First-principles data

Within r2SCAN, BaPd2Au (R-3m) is found to have a CIE L* of 74, an a* coordinate in CIELAB color space of 0.00, a CIE 1976 b* coordinate of 4 and a metric chroma C*ab of 4.
Within r2SCAN, Y5RuPd2 (Pbam) is found to have a CIE L* of 74, an a* coordinate in CIELAB color space of 3, a CIE 1976 b* coordinate of 0.00 and a metric chroma C*ab of 3.
Within r2SCAN, Hf2BiAs (P6_3/mmc) is found to have a CIE L* of 72, an a* coordinate in CIELAB color space of 2, a CIE 1976 b* coordinate of -4 and a metric chroma C*ab of 5.
Within r2SCAN, AgPt2S4 (Fd-3m) is found to have a CIE L* of 70, an a* coordinate in CIELAB color space of 1, a CIE 1976 b* coordinate of -3 and a metric chroma C*ab of 3.
Mg3Au3Ga8 (Immm) was studied in r2SCAN, where its CIE L* equals 87, its a* coordinate in CIELAB color space equals 0.00, its CIE 1976 b* coordinate equals -1 and its metric chroma C*ab equals 1.
Within r2SCAN, YZr2Al6 (P6/mmm) is found to have a CIE L* of 75, an a* coordinate in CIELAB color space of 3, a CIE 1976 b* coordinate of 1 and a metric chroma C*ab of 3.
Pd2ZnIn (P4/mmm) was studied in r2SCAN, where its CIE L* equals 77, its a* coordinate in CIELAB color space equals 15, its CIE 1976 b* coordinate equals 19 and its metric chroma C*ab equals 24.
La3Ni4Cu2 (C2/m) was studied in r2SCAN, where its CIE L* equals 81, its a* coordinate in CIELAB color space equals 0.00, its CIE 1976 b* coordinate equals 1 and its metric chroma C*ab equals 1.
In2Hf3S6 (C2/m) was studied in r2SCAN, where its CIE L* equals 56, its a* coordinate in CIELAB color space equals 6, its CIE 1976 b* coordinate equals -13 and its metric chroma C*ab equals 15.
Within r2SCAN, WFe4Pd (F-43m) is found to have a CIE L* of 80, an a* coordinate in CIELAB color space of 0.00, a CIE 1976 b* coordinate of 3 and a metric chroma C*ab of 3.
LaY2Ir2PtZn3 (Amm2) was studied in r2SCAN, where its CIE L* equals 79, its a* coordinate in CIELAB color space equals 3, its CIE 1976 b* coordinate equals 2 and its metric chroma C*ab equals 4.
Within r2SCAN+rVV10, CaYBi (I4/mmm) is found to have a CIE L* of 67, an a* coordinate in CIELAB color space of -3, a CIE 1976 b* coordinate of -6 and a metric chroma C*ab of 7.
Ti2Nb3Al4 (C2/m) was studied in r2SCAN, where its CIE L* equals 78, its a* coordinate in CIELAB color space equals 2, its CIE 1976 b* coordinate equals 1 and its metric chroma C*ab equals 2.
Within r2SCAN, RhIr4 (I4/m) is found to have a CIE L* of 90, an a* coordinate in CIELAB color space of 1, a CIE 1976 b* coordinate of -1 and a metric chroma C*ab of 1.
L11 NiCu was studied in r2SCAN, where its CIE L* equals 84, its a* coordinate in CIELAB color space equals 0.00, its CIE 1976 b* coordinate equals 4 and its metric chroma C*ab equals 4.
La3Cu4Ge4 (Immm) was studied in r2SCAN, where its CIE L* equals 75, its a* coordinate in CIELAB color space equals 0.00, its CIE 1976 b* coordinate equals -2 and its metric chroma C*ab equals 2.
Within r2SCAN, LaMg2Cu (Cmcm) is found to have a CIE L* of 86, an a* coordinate in CIELAB color space of -1, a CIE 1976 b* coordinate of 2 and a metric chroma C*ab of 2.
IrB3 (P6_3/mmc) was studied in r2SCAN, where its CIE L* equals 70, its a* coordinate in CIELAB color space equals 5, its CIE 1976 b* coordinate equals 13 and its metric chroma C*ab equals 14.
Within r2SCAN, Ti3CS (Cmcm) is found to have a CIE L* of 78, an a* coordinate in CIELAB color space of 0.00, a CIE 1976 b* coordinate of 7 and a metric chroma C*ab of 7.
CaMgSn5 (Cmmm) was studied in r2SCAN, where its CIE L* equals 91, its a* coordinate in CIELAB color space equals -1, its CIE 1976 b* coordinate equals 0.00 and its metric chroma C*ab equals 2.
Within r2SCAN, Au7Ga2 (P-62m) is found to have a CIE L* of 86, an a* coordinate in CIELAB color space of 1, a CIE 1976 b* coordinate of 5 and a metric chroma C*ab of 5.
Within r2SCAN+rVV10, Au2InBi2 (P6_3/mmc) is found to have a CIE L* of 86, an a* coordinate in CIELAB color space of 1, a CIE 1976 b* coordinate of 2 and a metric chroma C*ab of 3.
Within r2SCAN+U, BaSrCaFeO6 (F-43m) is found to have a CIE L* of 56, an a* coordinate in CIELAB color space of -2, a CIE 1976 b* coordinate of -16 and a metric chroma C*ab of 16.
Within r2SCAN, La2Cu2Zn3 (C2/m) is found to have a CIE L* of 85, an a* coordinate in CIELAB color space of -2, a CIE 1976 b* coordinate of 2 and a metric chroma C*ab of 3.